DFT results

Q: What does scalar-relativistic MP2 give for the chlorine–palladium neutral-atom pair in isolation (head-on impact, CM-frame energies, lowest electronic state obtained) (remark: not checked against measurements)?
A: The distance of closest approach (at 1 eV) is 1.712 Å, the distance of closest approach (at 3 eV) is 1.630 Å, the distance of closest approach (at 10 eV) is 1.466 Å, the distance of closest approach (at 30 eV) is 1.261 Å, the distance of closest approach (at 100 eV) is 1.011 Å and the distance of closest approach (at 300 eV) is 0.796 Å.

Task: estimate the scalar-relativistic Hartree-Fock result for the iron–technetium neutral-atom pair in isolation (head-on impact, CM-frame energies, lowest electronic state obtained) (remark: not checked against measurements).
Answer: distance of closest approach (at 10 eV) 1.646 Å, distance of closest approach (at 30 eV) 1.285 Å, distance of closest approach (at 100 eV) 1.013 Å, distance of closest approach (at 300 eV) 0.800 Å, distance of closest approach (at 1000 eV) 0.599 Å and distance of closest approach (at 3000 eV) 0.4191 Å

Task: estimate the scalar-relativistic CCSD(T) result for the silicon–lead neutral-atom pair in isolation (head-on impact, CM-frame energies, lowest electronic state obtained) (remark: not checked against measurements; lacks spin-orbit coupling, which matters here).
Answer: distance of closest approach (at 1 eV) 1.899 Å, distance of closest approach (at 3 eV) 1.792 Å, distance of closest approach (at 10 eV) 1.596 Å, distance of closest approach (at 30 eV) 1.356 Å and distance of closest approach (at 100 eV) 1.074 Å

Q: What does scalar-relativistic LDA give for the selenium–bromine neutral-atom pair in isolation (head-on impact, CM-frame energies, lowest electronic state obtained) (remark: not checked against measurements)?
A: The distance of closest approach (at 1000 eV) is 0.611 Å and the distance of closest approach (at 3000 eV) is 0.4265 Å.